First-principles data

Formula  Space group  Case  Method  Remark  Result
orthorhombic AgCuHgGeSe₄  Aem2  -  GGA-PBEsol  -  N(E) within ~0.4 eV of E_F 0.283 states/eV per atom; energy per atom referenced to the I4̄ atomic arrangement 36.98 meV/atom
monoclinic FrNa₂LiCu₂P₂  C2/m  at 2 GPa  GGA-PBEsol  -  a-axis length 9.243 Å; unit-cell parameter b 5.382 Å; lattice parameter c 7.252 Å; calculated density 4.607 g/cm3; ⟨d_NN⟩ 2.596 Å; min. P–1NN distance 2.207 Å
trigonal In₂FeCo₉N₃  P3̄m1  -  r²SCAN  -  N(E) within ~0.4 eV of E_F 0.458 states/eV per atom; degree of spin polarisation around E_F -60.73 %; largest atomic spin magnetic moment 3.304 μB
orthorhombic In₃AlSbP₂As  Ima2  +2% biaxial strain in the (001) plane, other dimensions held  GGA-PBEsol  -  strain energy per atom 8.314 meV/atom; mean in-plane stress σ_∥ (positive = tensile) 2.394 GPa
ZnO2  Pa-3  -3% uniaxial strain along [111]  GGA-PBEsol  -  strain energy per atom 4.989 meV/atom; axial stress under uniaxial loading (tensile positive) -5.170 GPa
orthorhombic GeTiO₃  Amm2  -  DFT-LDA  doubtful  average electron effective mass 1.16 m₀
MnPtSe3S  Pm  spins up-up-down  rev-vdW-DF2  -  ⟨d_NN⟩ 2.413 Å
orthorhombic ScPtAu₇  Imm2  -  r²SCAN  -  E_form -0.31 eV/atom
YbHOSe  P21/m  -  MS2  4f levels left out  calculated bandgap 2.38 eV
orthorhombic Ca₃FeN₃  Cmcm  -  GGA-PBEsol  -  E_form -0.88 eV/atom
VCu  P4/mmm  -  DFT-LDA  -  cell volume per atom 11.7 Å^3/atom
monoclinic Pb₉Sb₈S₂₁  C2/c  +1.12% shear strain between [100] and [010]  PET-OMat-S (machine-learned potential)  -  strain energy per atom 0.190 meV/atom; τ_shear 0.196 GPa
trigonal Hf₂Mo₃N₄  P3̄m1  -  r²SCAN  -  calculated density 11.21 g/cm3; ⟨d_NN⟩ 2.173 Å; a-axis length 3.105 Å; lattice parameter c 12.43 Å; average distance from the Mo site to its first coordination shell 2.190 Å
trigonal Pb₃ZnTaNbO₉  P3m1  -  HSE  -  calculated density 9.060 g/cm3; ⟨d_NN⟩ 2.052 Å; a-axis length 5.725 Å; lattice parameter c 7.134 Å; mean bond length between the Pb site and its 12 nearest neighbours 2.901 Å
Na2NiH4  I4/mmm  -  r²SCAN  without LO-TO splitting  top zone-centre optical mode 1502 cm⁻¹
Sc2AlSb  Cmcm  on the lattice of Sc2SnSb  GGA-PBEsol  -  compression modulus 57 GPa
monoclinic Co₃Pd₅  P2/m  -  GGA-PBEsol  not the ground state  N(E) within ~0.4 eV of E_F 1.768 states/eV per atom; largest atomic spin magnetic moment 1.946 μB
trigonal RbLiMoO₄  P31c  on the lattice of RbLiCrO4  r²SCAN  -  calculated bandgap 4.91 eV
tetragonal Ce₄CuIn₃  P4/mmm  -  PET-OMat-S (machine-learned potential)  -  cell volume per atom 25.4 Å^3/atom
cubic Mn₃Se₄  Fd3̄m  -  SevenNet-0 (machine-learned potential)  not the ground state  compression modulus 50 GPa
orthorhombic CaCuO₂  Cmmm  +1.5% uniaxial strain along [001], other dimensions held  PBEsol+DMFT  -  largest long-lived d-shell local moment in the paramagnetic state 0.780 μB; highest instantaneous on-site magnetic moment of the d electrons 0.915 μB
hexagonal Sc₃Ir₂Hg₃  P6̄2m  -  GGA-PBEsol  -  N(E) within ~0.2 eV of E_F 0.658 states/eV per atom; polycrystalline shear modulus in the Voigt-Reuss-Hill approximation 45.14 GPa; VRH Young's modulus 119.9 GPa; C11 182.1 GPa; C12 104.0 GPa; C13 76.06 GPa
Hf2Sn2S5Se3  Pm  -  rev-vdW-DF2  -  calculated bandgap 0.00 eV
Bi2InO4F  C2/m  +1.6% biaxial strain in the (001) plane, other dimensions held  r²SCAN-L  -  calculated direct gap E_g,dir 2.463 eV